First-principles data

| Compound | Symmetry | System | Theory | Remark | Result |
|---|---|---|---|---|---|
| an O vacancy in amorphous Ga-Zn oxide (Ga:Zn = 1:1) | - | mean over 5 sites with 1 Ga + 3 Zn around the O site, Fermi level at the conduction band minimum, against ½O2 | hybrid DFT (HSE06) | a learned potential made the glass; not checked against measurements | defect formation energy, q = +2 4.87 eV |
| amorphous In₂O₃ | - | In atom (bonded to 5 O; 3.00 Å from the defect) at interstitial H (charge -1; as a hydroxyl; nearest metals In at 2.9 Å, In at 2.9 Å, In at 2.9 Å, In at 3.0 Å and In at 3.0 Å) | DFT (r2SCAN) | not checked against measurements; a learned potential made the glass; it may ionize in a larger cell; metals trap two of the electrons, and in HSE06 such forms are almost never as stable as charge +1; includes a lasting rearrangement of the glass; without the cell's charged background, about 0.2 eV higher per unit of positive charge; with the core hole its sign may differ | initial-state In 1s core-level binding energy shift relative to the In average in the defect-free film 0.13 eV; initial-state ΔBE(In 1s) vs. the same atom without the defect -0.19 eV |
| ordered In₀.₁₂₅Al₀.₈₇₅N | Cm | Clᵢ center, ordered alloy | DFT (r2SCAN) | the spin is unsure; a lower state may be missing | unpaired-spin count for q = +1 0.0; unpaired-spin count for q = 0 1; unpaired-spin count for q = -1 0.0; m_loc(Cl), q = 0, PAW-sphere projection 0.15 Bohr magnetons |
| MeSO3H adsorbed on 4H-SiC(0001), with one OH on each top Si atom | - | coverage 1.02 per nm², intact | r2SCAN+rVV10 | an idealized termination | Bader charge on the adsorbate (net, positive for electron loss) -0.03 e; change in vacuum level on adsorption 0.80 eV |